Computed values

We ran RPBE on a neutral missing zinc atom in ordered Cd0.75Zn0.25Te (space group P3m1) (32-atom cell, from the pure elements) (remark: doubtful: it includes the strain energy of another functional's geometry) and found that its formation energy is 2.20 eV.

When a slab cut parallel to the (110) plane of Ge1 Si1 W1 (about 14 Å thick) is calculated with DFT (r2SCAN), the density of states at the Fermi level is 0.537 states/eV per atom.

We ran PBE+SOC on the (11-20) face of Al1 Ir1 (space group R-3m) (5.6 Å film) (remark: doubtful) and found that its density of states within about 0.2 eV of the Fermi level is 0.857 states/eV per atom.

We ran optB88-vdW on vanadium substituting for molybdenum (site 1 of 2) in ordered W0.5Mo0.5Si2 (space group P2) (1 in 6) and found that its computed gap between filled and empty levels is 0.000 eV.

We ran hybrid DFT (HSE06) on the (010) face of Al2 Ga1 In1 Sb4 (space group Cm) (8.8 Å film) and found that its electron affinity is 3.79 eV.

We ran PW91 on ordered Zr0.75Ti0.25Li (space group I4mm) and found that its bulk modulus is 32 GPa.

When the (0001) face of C40 TaSi2 (space group P6_422) (4.4 Å film) is calculated with revPBE, the density of states within about 0.2 eV of the Fermi level is 0.598 states/eV per atom.

We ran PBEsol+D3(BJ) on a free-standing 2D crystal of ordered InSe0.5S0.5 (space group P3m1) (1 layer) (remark: doubtful) and found that its ionization potential is 6.45 eV.